a single Mg impurity in organosilicate low-k glass (SiCOH) with one methyl group for each three Si (mean over the most stable site of each cell) was studied in HSE06 on r2SCAN geometries (remark: not checked against measurements; the glass is a bond-switching model), where its transition level above valence band (+2/0) equals 4.02 eV. The reaction MoCl5 → MoCl4* + Cl* at a full inhibitor layer of butanethiol (bound by BuSH + OH* → C4H9S* + H2O; 4.1 per nm²), less one molecule per cell, on amorphous WO₃ with 4.1 × 10¹⁴ OH/cm² (model of W native oxide) (1.46 nm² supercell, gas pressure 10 Pa) was studied in transition-state theory on HSE06-D3(BJ)//r2SCAN+rVV10 (remark: not checked against measurements; a product has no bond to the surface, and might desorb; from a constrained structure, not a true saddle; one patch of a glass that a learned potential made; the product can fall back, so it assumes a further step that takes 1 s; with estimated vibrations), where its log10 of the net rate per site in s⁻¹, ignoring competing reactions (250 °C) equals -1.0, its log10 of the net rate per site in s⁻¹, ignoring competing reactions (400 °C) equals -1.0 and its log10 of the net rate per site in s⁻¹, ignoring competing reactions (550 °C) equals -3.2. A Ga atom (bonded to 4 O at 1.80 to 1.89 Å) in a-GaZnO (Ga:Zn = 5:1) (melt-quench model no. 1, without defects) was studied in LAK on r2SCAN geometries (remark: such values missed their lab check; a learned potential made the glass), where its quadrupole coupling C_Q of ⁷¹Ga equals 9.3 MHz. The reaction NH2(surface) + HBr(g) → Br(surface) + NH3(g) on NH₂/NH-bearing a-Si₃N₄ in a rearranged geometry after 3.4 NH₂ → Br substitutions per nm² (lateral cell area of 1.16 nm²) was studied in r2SCAN+rVV10 (remark: not checked against measurements; a rebuilt layer, which a real surface needn't reach; its edge-sharing tetrahedra may be unusually reactive; one patch of a glass that a learned potential made), where its mean reaction energy (from zero up to this coverage) equals -0.31 eV and its mean reaction energy (from 2.6 per nm² up to this coverage) equals -0.17 eV. Y substituting for Ga at the (111) coherent twin boundary in GaAs (space group F4̄3m, #216) (rotation-type twin, total supercell charge 0) was studied in PBEsol on rescaled r2SCAN geometries (VASP) (remark: not checked against measurements), where its segregation energy (on the site nearest the fault plane, negative if bound) equals -0.080 eV and its segregation energy (on the lowest site near the fault, negative if bound) equals -0.112 eV. A Ga atom (neighbours O at 1.85, 1.87 and 1.88 Å; H at 1.54 Å; nearest metal Ga at 3.00 Å; 1.54 Å from the defect) at an O vacancy holding one H (charge -1; as H on metal; the missing O was bonded to 2 In and 1 Ga; nearest metals In at 1.8 Å, In at 2.1 Å, Ga at 2.1 Å, In at 3.7 Å and Ga at 3.7 Å) in a-InGaO (In:Ga = 1:1) was studied in LAK on r2SCAN geometries (remark: such values missed their lab check; a learned potential made the glass; metals trap two of the electrons, and in HSE06 such forms are almost never as stable as charge +1), where its quadrupole coupling C_Q of ⁷¹Ga equals -23.7 MHz and its field-gradient asymmetry η equals 0.64. The reaction O-H* + CoCp(CO)2 → O-Co(CO)2* + CpH (CoCp(CO)2 = dicarbonyl(cyclopentadienyl)cobalt) on a-Al₂O₃ with a surface OH coverage of 7.2 per nm² (lateral cell area: 1.11 nm²) was studied in rev-vdW-DF2//r2SCAN+rVV10 (remark: r2SCAN+rVV10 missed its lab check on barriers; one patch of a glass that a learned potential made; the slab has a lower form), where its transition-state energy (relative to the separated reactants) equals 0.70 eV. Within PBEsol, antipolar orthorhombic (Pbca) Hf0.5Zr0.5O2 with Ge on 6.25% of the cation sites (clamped to the polar phase's (111) plane at +2% biaxial strain, in its own lowest orientation, one quasi-random Hf15Zr15Ge2O64 cell) (remark: not checked against measurements) is found to have an energy relative to the polar Pca21 film of 34.0 meV per formula unit.